DFT results

When the (11-20) calcium nitride surface in P-3m1, No. 164 (film 7.7 angstroms in thickness) is calculated with PBEsol, the surface energy γ is 1.0 J m-2.

When the (100) Ag2BaIn2 surface in P4/nmm, No. 129 (film 7.2 angstroms in thickness) is calculated with WC (remark: doubtful: the cells may differ in a second way, such as a distortion that only some of them made, so their differences needn't come from the stated change), the electron work function is 2.9 eV.